[r2SCAN meta-GGA] Gd3Os2O10 (P-1): DOS(E_F) = 0.20 per eV per atom